Ru self-diffusion along the coincidence interface of Ru(0001) with Ta-terminated WC-type TaN(0001), matched at 16:13 surface cells, rotated by 13.9°, TaN strained by 2.2% and 2.2% by RPBE (remark: the same calculation in r2SCAN missed its lab check; an idealized interface) -> E_vf of Ru 1.34 eV, Ru self-interstitial formation energy 4.13 eV
grain boundary self-diffusion along the (20-21)[1-210] symmetric tilt boundary in hcp Ru by DFT (r2SCAN) (remark: this method missed its lab check) -> E_vf of Ru 1.88 eV, Ru self-interstitial formation energy 4.63 eV